Computed values

Within SCAN+rVV10, a neutral V_Te center in orthorhombic Cu2GeSeTe2 in Cmc2_1 (supercell size: 36 atoms) is found to have a computed gap between filled and empty levels of 0.043 eV. Within PBE0-1/3, a neutral V_Cl center (site 1 of 3) in monoclinic SnCl2 in C2/m (supercell size: 27 atoms) is found to have a computed gap between filled and empty levels of 1.939 eV, a net spin moment of the cell of 1 μB and a largest spin moment on one atom of 0.167 μB.